Simulation summary

1. short-circuited metal-ferroelectric-metal capacitor of P4mm BaTiO3(001) with SrO-terminated SrVO3(001) as the metal, thickness 17 cation planes, terminated by TiO2, SrVO3 in the cubic perovskite structure strained to match the ferroelectric, abrupt junctions, single-domain state: r²SCAN+rVV10 (remark: not checked against measurements; sensitive to spin; carriers spilled into the film in r2SCAN+rVV10, so barriers and fields reflect a pinned band edge, not the interface) electric displacement field in the film's middle 25.3 μC/cm²